DFT results

crystal & symmetry & system & functional & remark & result \\
\hline
Y5BSe4 & I4/m & - & HSE06 & - & electronic density of states near the Fermi level (within about 0.4 eV) 0.285 states/eV per atom \\
plattnerite (PbO2) & - & Ga substituting for Pb (Ga_Pb), 1 in 8 & MS2 & doubtful: it includes the strain energy of another functional's geometry & substitution energy E_sub -0.33 eV \\
SnNi2Ce2 & #71 & (010) slab, 8.6 Å film & PBEsol & - & mean nearest-neighbour (NN) spacing 2.574 angstrom; slab thickness d between the centres of the outermost atoms 7.182 angstrom; shortest interatomic distance d_min 2.274 angstrom \\
In5AgY3 & #157 & neutral interstitial H atom (H_i), 27-atom cell, from the pure elements & HSE06 & doubtful: it includes the strain energy of another functional's geometry & E_form 0.03 eV \\
SnLaMg & #194 & Al substituting for Sn (Al_Sn), 1 in 12 & r2SCAN & - & lattice parameter along the a axis 4.842 angstrom; c-axis lattice parameter 16.83 angstrom; doped-site bond distance d_avg, averaged over the 3 nearest neighbours 2.782 angstrom; relative change in mean atomic volume -0.649 % \\
Sn2Pb3Se4Te & #160 & - & r2SCAN & - & cell volume per atom 29.7 Å³ per atom \\
ZnLiNaTe2 & #156 & (11-20) slab, 13.3 Å film & MS-B86bl & - & theoretical E_gap 1.88 eV \\
Al3AuLa3Si2 & #189 & (10-10) slab, 6.2 Å film & HISS & - & electronic density of states near the Fermi level (within about 0.2 eV) 0.249 states/eV per atom \\